1. Ba₂ZrPbO₆ (Fm3̄m), uniaxial strain ε = -1% along [111]: GGA-PBEsol (remark: without LO-TO splitting) top zone-centre optical mode 752 1/cm
2. Al3P2As (Pmn21): GFN1-xTB (tight binding) (remark: without LO-TO splitting) top zone-centre optical mode 424 1/cm
3. MoPt (Pmma): PET-OMAD-S (machine-learned potential) (remark: without LO-TO splitting) top zone-centre optical mode 220 1/cm
4. RbLiBr2 (Immm), -0.75% uniaxial strain along [100]: GGA-PBEsol (remark: without LO-TO splitting) top zone-centre optical mode 373 1/cm
5. Ga₃BN₃P (P3m1): PET-OMat-S (machine-learned potential) (remark: without LO-TO splitting) top zone-centre optical mode 897 1/cm
6. Y₆AlGaN₂ (Fm3̄m), +4.5% [110]/[001] shear strain: r²SCAN (remark: without LO-TO splitting) top zone-centre optical mode 442 1/cm
7. CrB (Cmcm), +2.25% shear strain between [001] and [010]: r²SCAN (remark: without LO-TO splitting) top zone-centre optical mode 839 1/cm
8. Hf2NbBi (P4/mmm): PET-OMat-S (machine-learned potential) (remark: without LO-TO splitting) top zone-centre optical mode 184 1/cm
9. Zr₂Fe₂Al (Immm), uniaxial strain ε = -1.5% along [100]: SevenNet-l3i5 (machine-learned potential) (remark: without LO-TO splitting) top zone-centre optical mode 302 1/cm
10. TaNbGe (Fmmm), uniaxial ε_[001] = +2%, ε_⊥ = 0: HSE (remark: without LO-TO splitting) top zone-centre optical mode 299 1/cm
11. B₅As₂Sb₃ (Imm2): r²SCAN (remark: without LO-TO splitting) top zone-centre optical mode 665 1/cm
12. Y₃PtNi₂ (P4/mmm): GGA-PBEsol (remark: without LO-TO splitting) top zone-centre optical mode 190 1/cm